Formula & Space group & Method & Result \\
\hline
ScRu2Sn & P4/mmm & r2SCAN & worst-axis ρ_0λ 13.7 ×10⁻¹⁶ Ω m² \\
Ba2MgCl6 & P21/c & r²SCAN+rVV10 & Ba 5p electron count per atom (filled states) 6.0; occupied Ba 5p band center relative to the valence band maximum -10.44 eV; Cl 3p electron count per atom (filled states) 5.8; occupied Cl 3p band center relative to the valence band maximum -1.19 eV \\
Ag2PtF6 & P42/mnm & HSE06 & computed band gap 3.3 eV \\
CaMo6Te8 & R-3 & r²SCAN+rVV10 & average volume per atom 25 Å³ per atom \\